Computed values

r²SCAN run on Ti2FeIr (P4/mmm) finished: energy of formation = -0.64 eV/atom
r²SCAN run on CaGeO3 (P-1) finished: mean Bader basin volume (Ca) = 12.4 Å³, mean Bader basin volume (Ge) = 7.8 Å³, mean Bader basin volume (O) = 15.8 Å³
r²SCAN+rVV10 run on BaCa2Te3 (P-3m1) finished: calculated band gap = 1.73 eV
r²SCAN+rVV10 run on AgI₆U (P3̄1m) finished: mean Bader basin volume (Ag) = 19.8 Å³, mean Bader basin volume (U) = 20.2 Å³, mean Bader basin volume (I) = 46.4 Å³
r²SCAN run on Eu2HoTaO6 (P21/c) finished: quadrupole coupling size (Ta) = 359 MHz, highest NQR line (Ta) = 71.8 MHz
r²SCAN run on Co₂InZr₆ (Immm) finished: states at the Fermi level per eV per atom of its element (Zr 4d) = 0.94, states at the Fermi level per eV per atom of its element (Co 3d) = 0.48, states at the Fermi level per eV per atom of its element (In 5s) = 0.014, states at the Fermi level per eV per atom of its element (In 5p) = 0.21
r²SCAN run on K2CrPuS4 (P2/m) finished: net moment = 1.00 μB/atom
r²SCAN run on Al₂₀CaCr₂ (Fd3̄m) finished: magnetisation = 0.10 T, spin polarisation at Fermi level = 10 %
r²SCAN run on Y5Co5Al (Cmcm) finished: energy of formation = -0.18 eV/atom
HSE run on GaInSe₃TeZn (P1) finished: calculated band gap = 1.99 eV
r²SCAN run on TlNO3-III (Pnma) finished: electron density of states mass = 6.9 m_e, effective density of conduction states at 300 K = 4.5e+20 per cm³, distance to the next conduction band = 0.00 eV, hole mass = 3.8 m_e, hole density of states mass = 4.1 m_e, effective density of valence states at 300 K = 2.1e+20 per cm³
r²SCAN run on RuSc₃Te₂Zr₃ (P6̄2m) finished: nearest neighbours (Zr–Ru) = 2.67 Å, nearest neighbours (Sc–Te) = 3.04 Å